Within r2SCAN meta-GGA, the Au-Hg compound AuHg in Pm-3m is found to have a volume of 19.6 Å³ per atom.